| Crystal | Symmetry | Case | Functional | top of the occupied 4f states (r2SCAN+U) [eV] | Position of the lowest unoccupied 4f level (r2SCAN+U) [eV] |
|---|---|---|---|---|---|
| rock-salt gadolinium nitride | - | U: 5, valence: 3 | r2SCAN+U, with Gd³⁺ and U = 5 eV | -6.1 | 5.5 |
| EuGeTaO6 | P312 | U: 5, valence: 3 | r2SCAN+U, with Eu³⁺ and U = 5 eV | -3.8 | 2.1 |
| YbY2O4Cl | P4/mmm | U: 5, valence: 3 | r2SCAN+U, with Yb³⁺ and U = 5 eV | -3.4 | 2.7 |
| EuHfSbO6 | P312 | U: 5, valence: 3 | r2SCAN+U, with Eu³⁺ and U = 5 eV | -3.7 | 2.1 |
| Ba2EuBiO6 | Fm-3m | U: 5, valence: 3 | r2SCAN+U, with Eu³⁺ and U = 5 eV | -2.9 | 2.8 |
| europium hydroxide | Pmn21 | U: 5, valence: 3 | r2SCAN+U, with Eu³⁺ and U = 5 eV | -3.3 | 2.5 |
| YbPO4 | I41/amd | U: 5, valence: 3 | r2SCAN+U, with Yb³⁺ and U = 5 eV | -2.9 | 3.1 |
| EuZn2P2 | P-3m1 | U: 5, valence: 2 | r2SCAN+U, with Eu²⁺ and U = 5 eV | -1.3 | 8.8 |